Calculated properties

Formula; System; Functional; Remark; Result
the gas-phase addition WOF4 + SiCl(CH3)3 → W(Si(CH3)3(O))ClF4; -; ωB97M-V//ωB97X-D3(BJ); not checked against measurements; activation enthalpy at 298 K relative to the separated reactants on the singlet surface 79.9 kJ/mol
the gas-phase addition MoO2(acac)2 + SiH2Cl2 → MoO(SiH2ClO)(acac)2Cl; acac: acetylacetonate; PW6B95-D3(BJ)//ωB97X-D3(BJ); "not checked against measurements; part of the path wasn't followed, so the barrier may be higher"; activation enthalpy at 298 K relative to the separated reactants on the singlet surface 41.5 kJ/mol
gas-phase addition W((CH3)3CN)2(N(CH3)2)2 + H2 → WH((CH3)3CNH)((CH3)3CN)(N(CH3)2)2; -; PW6B95-D3(BJ)//ωB97X-D3(BJ); not checked against measurements; activation enthalpy at 298 K relative to the separated reactants on the singlet surface 147.7 kJ/mol
(EtCp)Rh(CO)2 + PH₃ gas-phase protolysis to Rh(PH₂)(CO)₂ + EtCpH; EtCpH: 1-ethylcyclopentadiene; r²SCAN-D4//ωB97X-D3(BJ); "the same calculation in ωB97M-V missed its lab check on activation energies; the saddle lies below the separated products"; activation enthalpy at 298 K relative to the separated reactants on the singlet surface 64.5 kJ/mol
gas-phase reaction MoH2Cp2 + SiF(OSiH3)3 → MoH2CpF + Si(OSiH3)3(cyclo[CHCHCHCHCH]); "second reactant: a molecular model of a fluoride; surface modeled: silica"; ωB97M-V//ωB97X-D3(BJ); "not checked against measurements; the saddle lies below the separated products"; activation enthalpy at 298 K relative to the separated reactants on the singlet surface 197.5 kJ/mol
gas-phase formation of Mo(OH)₃Cl₂ and HCl from Mo(OH)₂Cl₃ and H₂O by protonolysis; -; PW6B95-D3(BJ)//ωB97X-D3(BJ); the same calculation in ωB97M-V missed its lab check on activation energies; enthalpy barrier at 298 K with respect to the free reactants on the doublet potential energy surface 12.5 kJ/mol
gas-phase formation of SnCl₂I₂ and HCl from SnCl₃I and HI by protonolysis; -; PBE0-D3(BJ)//ωB97X-D3(BJ); the same calculation in ωB97M-V missed its lab check on activation energies; activation enthalpy at 298 K relative to the separated reactants on the singlet surface 53.7 kJ/mol
gas-phase abstraction Rh(acac)(cod) + CH3 → Rh(CH3C(O)CHC(CH2)O)(cod) + CH4; acac: acetylacetonate, cod: 1,5-cyclooctadiene; ωB97M-V//ωB97X-D3(BJ); this method missed its lab check on activation energies; enthalpy barrier at 298 K with respect to the free reactants on the doublet potential energy surface 40.6 kJ/mol